First-principles data

Ca2GeP2 (Cmc21) was studied in HSE06, where its computed largest spacing between adjacent energy levels near the Fermi level equals 0.640 eV and its computed energy separation between the highest filled and lowest empty states equals 0.640 eV.

The (100) surface of tetragonal Ag<sub>2</sub>Zr (I4/mmm) (film thickness 3.5 Å) was studied in TM, where its electronic density of states near the Fermi level (within about 0.2 eV) equals 0.717 states/eV per atom.

Rb3KCu2P2 (Pm) was studied in AM05, where its computed largest spacing between adjacent energy levels near the Fermi level equals 1.095 eV and its computed energy separation between the highest filled and lowest empty states equals 1.095 eV.

Within PBEsol, monoclinic Ga<sub>8</sub>AsP<sub>3</sub>Sb<sub>4</sub> (C2/m) is found to have an E<sub>f</sub> of -0.03 eV/atom.

A Ge substitutional on Al (GeAl) in monoclinic AlFeLa<sub>2</sub>O<sub>6</sub> (C2/m) (site fraction 1/4) was studied in r2SCAN+rVV10 (remark: not the ground state), where its net spin magnetic moment per cell equals 19 μ_B and its maximum site-projected spin moment equals 3.952 μ_B.

Within r2SCAN+D3(BJ), a Bi substitutional on Ge (BiGe) in tetragonal germanium disulfide (P4<sub>2</sub>/nmc) (site fraction 1/8) is found to have a ΔE<sub>sub</sub> of 1.70 eV.

Within PBEsol, a F substitutional on Cl (FCl) in tetragonal Ga<sub>4</sub>La<sub>3</sub>Cl (I4/mcm) (site fraction 1/4) is found to have a ΔE<sub>sub</sub> of -1.30 eV.

Within r2SCAN+D3(BJ)-ATM, a neutral In-on-Sb antisite (InSb) in double perovskite InSr<sub>2</sub>SbO<sub>6</sub> (supercell of 40 atoms) is found to have a net spin magnetic moment per cell of 2 μ_B and a maximum site-projected spin moment of 0.219 μ_B.